DFT results

formula  space group  system  method  surface energy [J/m2]
YScAu₂Ge₂(11-20)  P3m1, no. 156  8.7 Å film  PBEsol  1.42